Calculated properties

crystal & space group & case & functional & remark & highest Γ-point phonon frequency [cm^-1] \\
\hline
Au5Cu & P4/mmm & - & HSE06 hybrid DFT & without LO-TO splitting & 183 \\
In2Ga2AlP5 & I-4m2 & at the lattice parameters of In2Ga2AlAs5 & PET-OMAD-S (machine-learned potential) & without LO-TO splitting & 384 \\
KAgSe & P4/nmm & shear strain of +1.8% between the [001] and [110] directions & DFT (PBEsol) & without LO-TO splitting & 149 \\
CoPt8 & I4/mmm & at 5 GPa & PET-OMat-S (machine-learned potential) & without LO-TO splitting & 181 \\
Y6Ge3Se2S & C2/m & +1.5% biaxial strain in (001), no Poisson relaxation & DFT (PBEsol) & without LO-TO splitting & 214 \\
Ag3CuNi2Sn2 & Amm2 & - & SevenNet-0 (machine-learned potential) & without LO-TO splitting & 205 \\
Ca2Co2BSi & Immm & (100) plane strained biaxially by -3% & HSE06 hybrid DFT & without LO-TO splitting & 898 \\
KGaAsH & P3m1 & - & DFT (PBEsol) & without LO-TO splitting & 1560 \\